{"compound": "sapphire (alumina)", "system": "zirconium dopant on an aluminum site paired with a fluorine dopant on an oxygen site (ZrAl–FO), charge +1, spin 1/2, about C1 symmetry, nucleus: F with 2 Al at 1.79 to 1.98 Å and 1 Zr at 2.12 Å, part of the defect, 2.12 Å from the atom with the most spin", "method": "hybrid DFT (HSE06)", "remark": "in a test radical the isotropic part was over 25% off the all-electron value", "smallest-magnitude ¹⁹F HFC tensor principal component [MHz]": 91.1, "¹⁹F hyperfine A-tensor eigenvalue with the second-largest absolute value [MHz]": 92.3, "largest-magnitude principal value of the ¹⁹F hyperfine tensor [MHz]": 264, "core contribution to the ¹⁹F Fermi-contact hyperfine coupling [MHz]": -31.0}